First-principles data

When orthorhombic NiPb2Sn2 (Immm, no. 71) is calculated with HSE06, the volume is 26 Å^3/atom.
We ran r2SCAN on antiperovskite OSnSr3 (Pm-3m, no. 221) and found that its volume is 27 Å^3/atom.
We ran vdW-DF-C09 on monoclinic As4S5 (P21, no. 4) and found that its conduction-band effective mass is 0.80 m₀.
When rhombohedral Ba2CuFO2 (R-3m, no. 166) is calculated with PBEsol, the B0 is 51 GPa.
We ran RPA@r2SCAN on monoclinic Al2GaO6Pd3 (C2/m, no. 12) and found that its energy of mixing ΔE_mix (reference states: PdGaO2 and PdAlO2, both in space group R-3m) is -11.22 meV atom⁻¹.
We ran r2SCAN on cubic Ba2BiO6Sn (Fm-3m, no. 225) and found that its unit-cell parameter a is 8.523 Å, its density is 7.492 g cm⁻³ and its mean nearest-neighbour distance is 2.268 Å.
When monoclinic AlGa3SSe2Te (Pm, no. 6) is calculated with r2SCAN+D3(BJ), the formation energy per atom is -0.7 eV/atom.
When WRuAg2 (Amm2) is calculated with PBEsol, the frequency of the lowest Γ-point optical mode (negative values denote imaginary frequencies) is 60.66 cm⁻¹, the electron-phonon mass enhancement parameter λ is 0.666 and the mean free path le of conduction electrons at 300 K is 2.112 nm.
When orthorhombic AlN4Sc3 (Cmmm, no. 65) is calculated with SevenNet-l3i5 (machine-learned potential), the volume is 11 Å^3/atom.
We ran r2SCAN on W4ZnGeC2 (P-6m2) and found that its intrinsic resistivity at 300 K is 40 μΩ-cm.
When CsAgC2 (P42/mmc) is calculated with PBEsol, the static dielectric constant κ is 6.
We ran PBEsol on orthorhombic CdHgS3SeZn2 (Amm2, no. 38) and found that its computed energy band gap is 0.5 eV.
We ran rVV10 on 1T-S2Ti (P-3m1, no. 164) (shear strain of +3.38% between the [11-20] and [1-100] directions) and found that its DOS near EF (about ±0.2 eV) is 0.153 states/eV per atom, its average band velocity magnitude at EF is 2.510 10⁵ m/s, its strain-induced change in total energy is 3.669 meV atom⁻¹ and its stress in shear is 1.798 GPa.
We ran MS2 on cubic ReTa (Pm-3m, no. 221) and found that its volume is 16 Å^3/atom.
We ran LDA on tetragonal BKS4Si (I-4, no. 82) and found that its formation energy per atom is -0.8 eV/atom.
We ran r2SCAN+D3(BJ)-ATM on V2Mo3 (R-3m) and found that its DOS near EF (about ±0.2 eV) is 0.580 states/eV per atom.